* Rb2Al2Se3S [C2]: HSEsol E_f -1.3 eV/atom
* GeLi4 [No. 198]: r2SCAN E_f -0.3 eV/atom
* Cl2Cs2I4Zr [No. 139]: r2SCAN+rVV10 E_f -1.8 eV/atom
* PbFCl-type BaBrF: PBE0 E_f -3.3 eV/atom
* CdCu2O2 [No. 92]: HSE06 E_f -0.7 eV/atom
* GeI2La2 [No. 115]: r2SCAN+rVV10 E_f -1.1 eV/atom
* NSnTi2 [No. 166]: r2SCAN E_f -1.1 eV/atom
* AgBS4Zn2 [No. 82]: r2SCANh E_f -0.6 eV/atom
* NaTaSe3 [Cmc21]: r2SCAN E_f -0.9 eV/atom
* AlH3O3 [No. 161]: r2SCAN+rVV10 E_f -1.9 eV/atom [measured: AlH3O3 (phase not stated): formation enthalpy = -304.9 kcal/mol (291 K, precipitated)]
* O3U [No. 62], NSP calculation: r2SCAN E_f -3.2 eV/atom [measured: O3U (γ): formation enthalpy = -1223.8 kJ/mol (298.15 K)]
* Be2Cd3Li5P5 [No. 5]: r2SCAN E_f -0.6 eV/atom